Calculated properties

Q: What does HSE06 give for the (V_{O}–In_{Hf}) defect complex in monoclinic HfO₂ (charge +2, spin 1/2, on the O site with 3 Hf at a mean 2.08 Å, about C1 symmetry, nucleus: O with 2 Hf at 2.19 to 2.27 Å, 1 In at 2.20 Å and 1 O at 2.50 Å, with the most spin)?
A: The PAW-sphere p spin population of the atom is 0.635 electrons.

Q: What does HSE06 give for the point defect Siᵢ in beta-Si₃N₄ [P6₃/m] (charge -1, spin 1/2, about Cs symmetry, nucleus: N with 3 Si at 1.70 to 1.83 Å, 2.85 Å from the atom with the most spin, mean of 2 alike)?
A: The PAW-sphere p spin population of the atom is 0.025 electrons.

Task: estimate the HSE06 result for the (V_{Al}–C_{Al}) defect complex in sapphire (Al₂O₃) (charge +2, spin 2, about C1 symmetry, nucleus: O with 3 Al at 1.89 to 1.98 Å, with the most spin, mean of 2 alike) (remark: the ground state is unsure).
Answer: PAW-sphere p spin population of the atom 0.645 electrons

Task: estimate the HSE06 result for the point defect O_{As} in zinc-blende GaAs (charge 0, spin 1/2, about C3v symmetry, nucleus: O with 3 Ga at 2.01 Å, part of the defect, 3.03 Å from the atom with the most spin) (remark: this charge is never the stable one).
Answer: PAW-sphere p spin population of the atom 0.026 electrons

Q: What does HSE06 give for the (Mg_{Si}–B_{Si}) defect complex in alpha-quartz SiO₂ [P3₂21] (charge -2, spin 1/2, about C1 symmetry, nucleus: O with 1 B at 1.46 Å and 1 Si at 1.59 Å, 2.31 Å from the atom with the most spin)?
A: The PAW-sphere p spin population of the atom is 0.047 electrons.

Q: What does HSE06 give for interstitial H next to interstitial O in HfZrO4 [Pc] (polar orthorhombic phase, Hf and Zr in alternate (001) planes, charge 0, spin 1/2, about C1 symmetry, nucleus: O with 1 H at 0.99 Å, 1 Hf at 2.14 Å and 2 Zr at 2.22 to 2.39 Å, part of the defect, 2.3 Å from the atom with the most spin) (remark: this charge is never the stable one)?
A: The PAW-sphere p spin population of the atom is 0.013 electrons.

Q: What does HSE06 give for interstitial F next to interstitial H in monoclinic ZrO2 [P21/c] (charge +1, spin 1/2, about C1 symmetry, nucleus: O with 3 Zr at 2.07 to 2.18 Å and 1 O at 2.25 Å, 2.25 Å from the atom with the most spin)?
A: The PAW-sphere p spin population of the atom is 0.172 electrons.

Q: What does HSE06 give for the point defect Cr_{Ga} in InGaZnO₄ [P2/m] (Ga and Zn ordered in rows, charge +1, spin 1, about Cs symmetry, nucleus: O with 1 Cr at 1.75 Å and 2 Zn at 2.04 Å, 1.75 Å from the atom with the most spin)?
A: The PAW-sphere p spin population of the atom is -0.021 electrons.